Simulation summary

(141)-oriented Li<sub>2</sub>BeO<sub>2</sub> surface [Ibam]
functional: DFT-r2SCAN
surface energy σ: 0.94 J/m²

(20-23)-oriented V<sub>3</sub>W<sub>2</sub>B<sub>4</sub>C<sub>3</sub> surface [P-6m2]
functional: DFT-r2SCAN
surface energy σ: 2.91 J/m²

(010)-oriented Zr<sub>2</sub>Ir<sub>3</sub>Pt<sub>3</sub> surface [Pmmm]
functional: DFT-r2SCAN
surface energy σ: 2.73 J/m²

CdSiN2 [Pna21], (110) surface
functional: DFT-r2SCAN
surface energy σ: 1.75 J/m²

AuBe [P213], (111) surface
functional: DFT-r2SCAN
surface energy σ: 1.24 J/m²

KTcO(AsO<sub>4</sub>) [Pna2<sub>1</sub>], (211) surface
functional: DFT-r2SCAN
remark: perhaps lowered by a distortion
surface energy σ: 0.76 J/m²

(10-2)-oriented Ti<sub>6</sub>CN<sub>3</sub> surface [P2<sub>1</sub>/m]
functional: DFT-r2SCAN
surface energy σ: 2.07 J/m²

α-MnMoO4 [C2/m], (110) surface
functional: DFT-r2SCAN
surface energy σ: 0.26 J/m²

BaCo8RuSi4 [I4/mcm], (101) surface
functional: DFT-r2SCAN
surface energy σ: 1.72 J/m²

orthorhombic-I HfO2 [Pbca], (111) surface
functional: DFT-r2SCAN
surface energy σ: 1.63 J/m²

(111)-oriented MgCu surface [Pm-3m]
functional: DFT-r2SCAN
surface energy σ: 1.24 J/m²

(110)-oriented RbAgMoS<sub>4</sub> surface [I-4]
functional: r²SCAN+rVV10
surface energy σ: 0.28 J/m²

(100)-oriented As<sub>4</sub>Te<sub>4</sub> surface [P2<sub>1</sub>/c]
functional: r²SCAN+rVV10
surface energy σ: 0.18 J/m²

Th2Se3 [Pnma], (102) surface
functional: DFT-r2SCAN
surface energy σ: 0.79 J/m²

(310)-oriented SrSn<sub>3</sub>Se<sub>4</sub> surface [Pm-3m]
functional: r²SCAN+rVV10
surface energy σ: 0.41 J/m²

(100)-oriented AlSi<sub>5</sub>B<sub>23</sub> surface [Cm]
functional: r²SCAN+rVV10
remark: may be polar
surface energy σ: 1.99 J/m²